{"formula": "Sc4BiSb2", "sg": "I-42d", "case": "neutral Sc vacancy, 28-atom cell, from the pure elements", "xc": "r2SCAN+SOC", "remark": "doubtful: it includes the strain energy of another functional's geometry", "defect formation energy [eV]": 0.95}